Simulation summary

- adsorbate-free Ru (0001) facet, surface Ru atom (bonded to 9 Ru, and to Cl and Hf of the adsorbate; level with the adsorbate-free surface's top heavy atom) beside intact adsorbed HfCp2Cl2, coverage = 0.99/nm2: r2SCAN+rVV10 (remark: partly dissociated, with a bond stretched by over 18%) min. Ru-Ru bond distance 2.60 angstrom, d_max(Ru–Ru) 2.74 angstrom, Ru–Cl bond length to the adsorbate 2.46 angstrom, Ru–Hf bond length to the adsorbate 3.22 angstrom